Calculated properties

bare TiN(100) surface, reaction [C5HF6O2]* + Ru(tmm)(CO)3 → [C5HF6O2]Ru(tmm)(CO)2* + CO (Ru(tmm)(CO)3 = tricarbonyl(trimethylenemethane)ruthenium) at a full inhibitor layer of hexafluoroacetylacetone (enol) (bound by Hhfac → C5HO2F6* + ½ H2; 2.8 per nm²), 1.78 nm² supercell, gas pressure 10 Pa / transition-state theory on r2SCAN+rVV10 (remark: not checked against measurements; from a constrained structure, not a true saddle; its electronic state is in doubt; the final products' energy is unknown; with estimated vibrations) / log10 of the site-normalized net reaction rate in s⁻¹ at 150 °C, with competing channels neglected: -63.1 / log10 of the site-normalized net reaction rate in s⁻¹ at 250 °C, with competing channels neglected: -51.5 / log10 of the site-normalized net reaction rate in s⁻¹ at 350 °C, with competing channels neglected: -43.6
the aqueous cleavage of the Si-N bond of SiH2(NH2)-NHSiH3 (a cluster model of hydrogen-rich nitride or polysilazane) by water (helped by H3PO4), 3 further explicit waters, etchant at 1 mol/L, associative path / ωB97M-V/C-PCM//B3LYP-D4 (remark: this method missed its lab check; the change with temperature is unreliable; probably overstates the barrier, as another protonated group would leave first; ωB97M-V's Si-N barriers are far below those from measured etch rates) / log10 of the pseudo-first-order Eyring rate constant per bond in s⁻¹ at 80 °C and 1 mol/L etchant: 7.5 / log10 of the pseudo-first-order Eyring rate constant per bond in s⁻¹ at 160 °C and 1 mol/L etchant: 7.6
non-crystalline In-Zn oxide of metal composition In:Zn = 1:3, O atom (bonded to 2 In and 2 Zn at 1.93 to 2.22 Å), sample 3, generated by quenching, no defect introduced / HSE06 on r2SCAN geometries (remark: such values missed their lab check; a learned potential made the glass; the sign means little, as η is near 1) / electric quadrupole coupling constant C_Q of the O-17 nucleus: 2.60 MHz
ligand dissociation Co(CH3N(CH3)CH2CHN(CH3)CH3)* → Co* + CH3N(CH3)CH2CHN(CH3)CH3* on the mixed Al/Co-terminated (110) face of CoAl / harmonic transition-state theory on optB88-vdW//rev-vdW-DF2 (remark: the same calculation in rev-vdW-DF2 missed its lab check on barriers; the program warned about an electronic state) / log10 of the reverse rate coefficient in s⁻¹ per surface site at 300 °C, for unit coverages of the reacting species: 2.4
β-phase Si3N4(0001) with surface group densities of 6.0 nm⁻² (NH2) and 6.0 nm⁻² (NH), reaction N-H* + SiMe3(OMe) → N-SiMe3* + MeOH (first ligand exchange), 1.50 nm² supercell / HSE06-D3(BJ)//r2SCAN+rVV10 (remark: not checked against measurements) / binding energy before reaction (negative if bound): -0.54 eV / net reaction energy including product desorption, from separated reactants to separated products: -0.01 eV / energy of the adsorbed products relative to the separated reactants, before desorption: -0.21 eV / desorption energy of the volatile product: 0.20 eV
gaseous Hf(NMe2)(OH)2⁺, cation of: (dimethylamido)dihydroxohafnium / ωB97M-V//ωB97X-D3(BJ) / GS spin multiplicity: 1
non-crystalline In-Ga oxide of metal composition In:Ga = 1:5, O atom (bonded to 3 Ga; 3.21 Å from the defect) at interstitial H (charge -1; as a hydroxyl; nearest metals Ga at 2.3 Å, Ga at 2.4 Å, In at 2.6 Å, Ga at 2.8 Å and Ga at 3.0 Å) / r²SCAN (remark: such values missed their lab check; a learned potential made the glass; metals trap two of the electrons, and in HSE06 such forms are almost never as stable as charge +1) / electric quadrupole coupling constant C_Q of the O-17 nucleus: 4.36 MHz / quadrupole asymmetry parameter η: 0.55
free-standing (011) slab of polar orthorhombic (Pca21) HfO2 with 8 cation layers, polar axis along c, 4 H2O adsorbed on each surface and 1 H⁺ transferred from the positive to the negative surface per 37 Å² cell / LDA on r2SCAN+rVV10 geometries (remark: not checked against measurements) / surface energy γ (mean of both faces, relative to the crystal and free H2O at 0 K): -1.01 J/m^2 / E_rel w.r.t. monoclinic P21/c bulk and H2O(g) at 0 K: -244.0 meV per cation / ΔE_bulk of the parent phase relative to the m-phase (P21/c): 48.6 meV per cation